First-principles data

crystal & symmetry & case & method & remark & ΔE$_f$ [eV] \\
\hline
alpha-CTa2 & P-3m1 & neutral Ta vacancy, 27-atom cell, Ta-rich & DFT-PBEsol & - & 5.40 \\
orthorhombic CaLaCuSSe$_2$ & Cmcm & neutral vacancy on the Cu sublattice, 36-atom cell, from the pure elements & DFT (r2SCAN) & - & 1.03 \\
orthorhombic MgMnSn$_4$ intermetallic & Fmmm & neutral Mn self-interstitial, 24-atom cell, from the pure elements & DFT (LDA) & doubtful: it includes the strain energy of another functional's geometry & 0.86 \\
monoclinic Sc$_8$Se$_3$S$_4$ & C2/m & neutral vacancy on the Sc sublattice (next to 3 S and 2 Se), 30-atom cell, from the pure elements & DFT (r2SCAN) & - & 0.99 \\
tetragonal chromium nickel nitride (CrNiN$_2$) & I$\bar{4}$2d & neutral vacancy on the Cr sublattice, 32-atom cell, from the pure elements & AM05 & doubtful: it includes the strain energy of another functional's geometry & 3.39 \\
orthorhombic LaInOSe$_2$ & Aem2 & neutral vacancy on the La sublattice, 30-atom cell, from the pure elements & DFT (r2SCAN) & - & 12.09 \\
hexagonal Ti$_2$IrAl$_3$ intermetallic & P6$_3$/mmc & neutral Ir-on-Ti antisite defect, 36-atom cell, from the pure elements & DFT (r2SCAN) & - & 0.27 \\
hexagonal BaPdGa intermetallic & P6$_3$/mmc & neutral vacancy on the Ba sublattice, 24-atom cell, from the pure elements & hybrid DFT (HSE06) & doubtful: it includes the strain energy of another functional's geometry & 2.54 \\
monoclinic CrPt$_4$ intermetallic & C2/m & neutral vacancy on the Pt sublattice (site 2 of 2), 30-atom cell, Cr-rich & DFT-PBEsol & - & 1.22 \\
orthorhombic titanium silicide (Ti$_2$Si$_3$) & Fmmm & neutral vacancy on the Si sublattice (site 1 of 2), 30-atom cell, Si-rich & MS-B86bl & doubtful: it includes the strain energy of another functional's geometry & 1.78 \\
Zn2SeTe & R3m & neutral Zn vacancy (site 2 of 8), 48-atom cell, from the pure elements & DFT-PBEsol & - & 2.67 \\
orthorhombic NbMo$_{11}$Al$_4$ intermetallic & Amm2 & neutral vacancy on the Mo sublattice (site 5 of 6), 32-atom cell, from the pure elements & hybrid DFT (HSE06) & doubtful: it includes the strain energy of another functional's geometry & 4.26 \\